Calculated properties

Within DFT-r2SCAN, the (10-11) surface plane of CeB2C (R-3m) (terminated by a half layer of B2C, with Ce beneath) is found to have a direction-averaged surface stress (tensile positive) of 0.3 N/m.

A C vacancy in C16H6O8Pb2 (C2/m) (site 4i at 0.2 0 0.66) was studied in DFT-HSE06 (remark: further charges may be stable), where its transition level ε(0/+1) measured from the VBM equals 0.22 eV, its transition level ε(0/+1) measured down from the CBM equals 3.03 eV, its transition level ε(−1/0) measured from the VBM equals 3.08 eV and its transition level ε(−1/0) measured down from the CBM equals 0.17 eV.

A Sb self-interstitial in Li3SbO4 (P2/c) (in the growth that favours it most) was studied in r2SCAN with HSE06 band edges (remark: further charges may be stable), where its formation energy with the Fermi level at midgap equals 2.59 eV.

Within r2SCAN+rVV10, VSbS4 (C2/m) is found to have a layer thickness z_max − z_min from atomic coordinates of 2.87 angstrom, a d_interlayer (bulk) of 5.79 angstrom and a closest interlayer contact distance of 3.52 angstrom.

Within DFT-HSE06, O at the S position paired with N at the S position in tungstenite (WS2) (P6_3/mmc) (remark: N_S–O_S(0) has its parts in two layers) is found to have a binding energy of the complex (energy cost of separating the pair) for (N_S–O_S)^{0} from N_S^{0} + O_S^{0} of 0.00 eV.

The (11-1) surface plane of CdSnSbP (Cc) (terminated by a half layer of Sb, with Cd beneath, from the bulk band edges) was studied in DFT-HSE06, where its electron affinity (EA) equals 4.47 eV.

A single rhodium impurity atom in Ni3Sn4 (C2/m) was studied in DFT-r2SCAN (remark: it replaces Ni), where its dissolution energy at saturation equals 0.23 eV and its volume difference relative to the pure host equals 5.2 Å³ per solute atom.

Within r2SCAN+rVV10 with HSE06 band edges, interstitial Li in Au2O(SeO3)2 (Pba2) (in equilibrium with the phases into which the crystal would decompose) (remark: further charges may be stable) is found to have a formation energy with the Fermi level at midgap of 1.04 eV.

Mg at the Bi position in Bi2Te3 (C2/m) (site 4i at 0.23 0 0.69, in the growth that favours it most) was studied in r2SCAN+rVV10 with HSE06 band edges, where its defect formation energy at the valence band maximum (q = +1) equals 0.38 eV and its defect formation energy at the valence band maximum (q = -1) equals 1.21 eV.

Mg at the Si position paired with C at the O position in α-quartz SiO2 was studied in PBE0 (remark: C_O–Mg_Si(-3) may not be converged), where its transition level ε(−3/−2) measured from the VBM equals 6.85 eV.

The (100) surface of MgNb2S4 (Pnnm) (ending in 2 S over MgNb2) was studied in DFT-r2SCAN, where its surface formation energy equals 1.61 J m-2.

Within r2SCAN with HSE06 band edges, antisite Ti on the Zr sublattice in Pb4Zr3TiO12 (P1) (site 1a at 0.14 0.69 0.37) is found to have a number of unpaired spins in charge state +1 of 1, a number of unpaired spins in charge state 0 of 0.00, a number of unpaired spins in charge state -1 of 1 and a number of unpaired spins in charge state -2 of 2.

The (001) surface plane of K2PdS2 (Immm) (K-terminated, with PdS2 beneath) was studied in DFT-r2SCAN, where its surface formation energy equals 0.44 J m-2.

A self-localized electron in ZnSe was studied in DFT-r2SCAN (remark: no self-trapped carrier was found), where its energy gain of the trapped state over the delocalized state equals 0.00 eV.

Sc8C2N3 (C2/m) was studied in DFT-r2SCAN, where its average volume per atom equals 15.1 Å³ per atom.

Fe hopping between interstitial positions in hexagonal BN (neutral, unpaired electrons: 2) was studied in DFT-HSE06 (remark: this method missed its lab check), where its migration energy barrier Em within the (0 0 1) plane equals 0.77 eV.

Within DFT-r2SCAN, the (130) surface plane of CaReO4Cl·2H2O (Cmcm) (terminated by O (out of ReO4), with ClH2, ReO3 (out of ReO4) and Ca beneath) is found to have an E − E_VBM of occupied surface states of 0.57 eV and a direction-averaged surface stress (tensile positive) of 0.4 N/m.

The (010) surface plane of InAsO4·H2O (P-1) (O-terminated, with H beneath) was studied in DFT-r2SCAN, where its surface formation energy equals 0.46 J m-2.

Within DFT-HSE06, Fe at the Ga position paired with As at the N position in GaN is found to have a binding energy of the complex (energy cost of separating the pair) for (As_N–Fe_Ga)^{+2} from As_N^{+1} + Fe_Ga^{0} + h⁺ of 0.99 eV, a binding energy of the complex (energy cost of separating the pair) for (As_N–Fe_Ga)^{+1} from As_N^{+1} + Fe_Ga^{0} of 0.97 eV, a binding energy of the complex (energy cost of separating the pair) for (As_N–Fe_Ga)^{0} from As_N^{0} + Fe_Ga^{0} of 0.21 eV and a binding energy of the complex (energy cost of separating the pair) for (As_N–Fe_Ga)^{-1} from As_N^{0} + Fe_Ga^{-1} of 0.32 eV.

The (001) surface plane of Y2OS2 (P2_1/c) (S-terminated, with S and O beneath, from the bulk band edges) was studied in DFT-HSE06, where its electron affinity (EA) equals 3.20 eV.

The (011) surface plane of BaPd4B (Pnma) (BaPd-terminated, with PdB beneath) was studied in DFT-r2SCAN, where its work function equals 2.54 eV.

A Be vacancy in BeAs2 (C2/c) (site 8f at 0.08 0.19 0.08, in the growth that favours it most) was studied in r2SCAN with HSE06 band edges (remark: further charges may be stable), where its defect formation energy at the valence band maximum (q = 0) equals 2.25 eV, its defect formation energy at the valence band maximum (q = -1) equals 2.33 eV and its defect formation energy at the valence band maximum (q = -2) equals 2.77 eV.

A statistically disordered mixed crystal of MnCrB (I4/mcm) was studied in DFT-r2SCAN, where its E_mix equals 7.6 meV per atom, its alloy interaction parameter equals 0.045 eV per shared site, its density equals 6.97 g/cm^3 and its relative volume of mixing ΔV_mix/V_Vegard equals 1.6 %.

The (0001) surface of HfCu2P2 (P-3m1) (ending in Cu over P) was studied in DFT-r2SCAN, where its direction-averaged surface stress (tensile positive) equals -1.5 N/m.

Within r2SCAN+rVV10 with HSE06 band edges, La at the Hg position in HgIn4P4S (R3m) (in the growth that favours it most) is found to have a defect formation energy at the valence band maximum (q = +1) of 0.74 eV and a defect formation energy at the valence band maximum (q = 0) of 1.90 eV.

GdOAt (P4/nmm) was studied in r2SCAN+rVV10, where its convex hull distance ΔE_hull equals 0.0 meV per atom, its density equals 8.37 g/cm^3 and its E_form (SOC) equals -2.788 eV per atom.

A K vacancy in K3BAs2 (C2/c) (site 4e at 0 0.15 0.25) was studied in DFT-HSE06 (remark: further charges may be stable), where its transition level ε(−1/0) measured from the VBM equals 0.23 eV and its transition level ε(−1/0) measured down from the CBM equals 1.88 eV.

Within DFT-HSE06, a Ga vacancy in β-Ga2O3 (remark: v_Ga can rearrange into a lower defect; shallow levels aren't counted) is found to have a q_min (most negative stable charge) of -3 e.

The (11-1) surface plane of Ni3Mo2O8(TeO3) (C2/m) (O-terminated, with NiO, O and NiO2 beneath) was studied in r2SCAN+U, where its surface formation energy equals 0.65 J m-2.

Within DFT-r2SCAN, the (100) surface of monoclinic CuF2 (P21/c) (ending in F over Cu) is found to have a Cu magnetic moment (topmost sites, within atomic spheres) of 0.73 μB.

Within DFT-r2SCAN, the (001) surface plane of NdFe2Si2 (I4/mmm) (terminated by a half layer of Nd, with Si beneath) is found to have a surface formation energy of 1.86 J m-2.

A Se vacancy in Cu2AlBSe4 (I-4) was studied in r2SCAN with HSE06 band edges, where its number of unpaired spins in charge state +2 equals 0.00, its number of unpaired spins in charge state 0 equals 0.00, its number of unpaired spins in charge state -1 equals 1 and its number of unpaired spins in charge state -2 equals 0.00.